| Formula | Symmetry | Functional | Calculated maximum gap around the Fermi energy [eV] | Calculated gap between the highest occupied and lowest unoccupied levels [eV] |
|---|---|---|---|---|
| Al2GeS | I-42d, #122 | LAK | 1.845 | 1.845 |